{"compound": "eta-AuSn4", "space_group": "Ccce", "system": "(001) facet, 10.0 Å thick film", "method": "DFT-PBE", "specific surface energy [J/m²]": 0.42}
{"compound": "AlIn2Ga3As6", "space_group": "P31m", "system": "(10-10) facet, 6.1 Å thick film", "method": "PET-MAD-S 1.6 (machine-learned potential)", "specific surface energy [J/m²]": 0.60}
{"compound": "Ga2AlN3", "space_group": "Imm2", "system": "(010) facet, 14.3 Å thick film", "method": "DFT-r2SCAN", "remark": "doubtful: it includes the strain energy of another functional's geometry", "specific surface energy [J/m²]": 2.12}
{"compound": "Sn3Si", "space_group": "I-42d", "system": "(110) facet, 8.4 Å thick film", "method": "DFT (LDA)", "remark": "doubtful: it includes the strain energy of another functional's geometry", "specific surface energy [J/m²]": 0.63}
{"compound": "LuZrAu4", "space_group": "C2/m", "system": "(100) surface, 8.9 Å film", "method": "DFT-r2SCAN", "remark": "doubtful: it includes the strain energy of another functional's geometry", "specific surface energy [J/m²]": 1.58}
{"compound": "tr3-calcium disilicide", "system": "(11-20) facet, 3.8 Å thick film", "method": "SevenNet-0 (machine-learned potential)", "specific surface energy [J/m²]": 0.81}
{"compound": "Hf2S3O", "space_group": "P2_1", "system": "(001) facet, 13.1 Å thick film", "method": "CHGNet 0.3.0 (machine-learned potential)", "specific surface energy [J/m²]": 0.57}
{"compound": "Ag (silver)", "system": "(111) facet, 9.4 Å thick film", "method": "EAM (force field)", "specific surface energy [J/m²]": 0.62, "measured": "Ag (Fm-3m): mean surface energy 1.14 J/m² (crystal-vapor)"}
{"compound": "Ni (nickel)", "system": "(111) facet, 9.9 Å thick film", "method": "DFT-PBE", "remark": "doubtful: it includes the strain energy of another functional's geometry", "specific surface energy [J/m²]": 1.89, "measured": "Ni (Fm-3m): mean surface energy 2.28 J/m² (solid-vapor surface)"}
{"compound": "Sn2CSi", "space_group": "P3m1", "system": "(11-20) surface, 3.9 Å film", "method": "DFT-PBE", "specific surface energy [J/m²]": 0.49}
{"compound": "TiNbRu4Al2", "space_group": "R-3m", "system": "(11-20) facet, 10.7 Å thick film", "method": "DFT-PBEsol", "specific surface energy [J/m²]": 2.69}
{"compound": "S-phase MgCuAl2", "system": "(001) facet, 14.1 Å thick film", "method": "WC", "remark": "doubtful: it includes the strain energy of another functional's geometry", "specific surface energy [J/m²]": 1.55}
{"compound": "AgPt3Au2", "space_group": "C2", "system": "(100) facet, 7.0 Å thick film", "method": "DFT-PBEsol", "specific surface energy [J/m²]": 1.37}
{"compound": "RhCo4", "space_group": "I4/m", "system": "(110) facet, 4.0 Å thick film", "method": "PET-OMat-S (machine-learned potential)", "specific surface energy [J/m²]": 2.58}
{"compound": "Mg3P2 (magnesium phosphide)", "space_group": "P-3m1", "system": "(11-20) facet, 12.4 Å thick film", "method": "PET-OMat-S (machine-learned potential)", "specific surface energy [J/m²]": 0.84}
{"compound": "CaIn2", "space_group": "P6_3/mmc", "system": "(11-20) facet, 7.3 Å thick film", "method": "MACE-MPA-0 (machine-learned potential)", "specific surface energy [J/m²]": 0.66}
{"compound": "KSn2AsBr2", "space_group": "P-6m2", "system": "(11-20) facet, 4.2 Å thick film", "method": "DFT-r2SCAN", "specific surface energy [J/m²]": 0.18}
{"compound": "YScN2", "space_group": "C2/m", "system": "(010) facet, 5.0 Å thick film", "method": "DFT (LDA)", "remark": "doubtful: it includes the strain energy of another functional's geometry", "specific surface energy [J/m²]": 3.03}
{"compound": "Re2AlB2", "space_group": "Cmmm", "system": "(110) facet, 11.7 Å thick film", "method": "DFT (LDA)", "remark": "doubtful: it includes the strain energy of another functional's geometry", "specific surface energy [J/m²]": 3.20}
{"compound": "MgBC", "space_group": "P-6m2", "system": "(11-20) facet, 7.1 Å thick film", "method": "PET-OMat-S (machine-learned potential)", "specific surface energy [J/m²]": 1.40}
{"compound": "YSc2N3", "space_group": "P-3m1", "system": "(10-10) surface, 8.5 Å film", "method": "DFT (LDA)", "remark": "doubtful: it includes the strain energy of another functional's geometry", "specific surface energy [J/m²]": 3.29}
{"compound": "TaNb2C3", "space_group": "Immm", "system": "(010) facet, 4.4 Å thick film", "method": "DFT-PBEsol", "specific surface energy [J/m²]": 1.90}
{"compound": "Cd4HgS5", "space_group": "R3m", "system": "(11-20) facet, 6.2 Å thick film", "method": "MACE-MPA-0 (machine-learned potential)", "specific surface energy [J/m²]": 0.34}
{"compound": "GeSiO4", "space_group": "P21/c", "system": "(001) surface, 9.4 Å film", "method": "DFT-PBEsol", "remark": "doubtful: it includes the strain energy of another functional's geometry", "specific surface energy [J/m²]": 1.78}
{"compound": "Mg2CdZnO4", "space_group": "P4mm", "system": "(110) facet, 4.4 Å thick film", "method": "DFT-PBE", "specific surface energy [J/m²]": 0.62}
{"compound": "PtCuAl2", "space_group": "P2_1", "system": "(001) facet, 4.8 Å thick film", "method": "PET-MAD-S 1.6 (machine-learned potential)", "specific surface energy [J/m²]": 1.31}
{"compound": "NiAs-type titanium monosulfide", "system": "(10-10) facet, 5.6 Å thick film", "method": "DFT-r2SCAN", "specific surface energy [J/m²]": 0.95}
{"compound": "PdNiSi2", "space_group": "Pmn2_1", "system": "(100) facet, 6.8 Å thick film", "method": "DFT-PBE", "remark": "doubtful: it includes the strain energy of another functional's geometry", "specific surface energy [J/m²]": 1.69}
{"compound": "KNaLi2Te2", "space_group": "Pmma", "system": "(110) facet, 4.6 Å thick film", "method": "DFT-PBEsol", "specific surface energy [J/m²]": 0.32}
{"compound": "InAlPAs", "space_group": "P3m1", "system": "(11-20) surface, 10.3 Å film", "method": "RPBE", "remark": "doubtful: it includes the strain energy of another functional's geometry", "specific surface energy [J/m²]": 0.40}
{"compound": "Ag2S (silver sulfide)", "space_group": "Cmcm", "system": "(100) facet, 9.3 Å thick film", "method": "PET-MAD-S 1.6 (machine-learned potential)", "specific surface energy [J/m²]": 0.32}
{"compound": "Ta3Ge4Si2", "space_group": "C222", "system": "(001) surface, 20.0 Å film", "method": "DFT-PBEsol", "specific surface energy [J/m²]": 2.00}